r2SCAN run on La2Ir3Al9 (space group C2/c) finished: states at Fermi level with spin-orbit coupling = 0.35 per eV per atom, cohesive energy with spin-orbit coupling = 5.11 eV/atom
r2SCAN run on Sc4Au5In (space group P4/mmm) finished: states at Fermi level with spin-orbit coupling = 0.51 per eV per atom
r2SCAN run on HfZr3 (space group Pmmn) finished: states at Fermi level with spin-orbit coupling = 0.74 per eV per atom, cohesive energy with spin-orbit coupling = 5.69 eV/atom
r2SCAN run on O6Sr2TaZr (space group No. 12) finished: states at Fermi level with spin-orbit coupling = 0.22 per eV per atom
r2SCAN+rVV10 run on Te (space group No. 221) finished: states at Fermi level with spin-orbit coupling = 0.54 per eV per atom
r2SCAN run on BPdPt2 (space group No. 74) finished: states at Fermi level with spin-orbit coupling = 0.55 per eV per atom
r2SCAN run on InPt6Ta (space group No. 123) finished: states at Fermi level with spin-orbit coupling = 0.14 per eV per atom
r2SCAN run on MgCuAu14 (space group P4/mmm) finished: states at Fermi level with spin-orbit coupling = 0.28 per eV per atom
r2SCAN run on Au2Tm (space group No. 139) finished: states at Fermi level with spin-orbit coupling = 0.32 per eV per atom
r2SCAN run on Au4Ba3 (space group No. 148) finished: states at Fermi level with spin-orbit coupling = 0.62 per eV per atom
r2SCAN run on As8AuPt3 (space group No. 148) finished: states at Fermi level with spin-orbit coupling = 0.33 per eV per atom
r2SCAN run on Pt2Si2Sr (space group No. 129) finished: states at Fermi level with spin-orbit coupling = 0.42 per eV per atom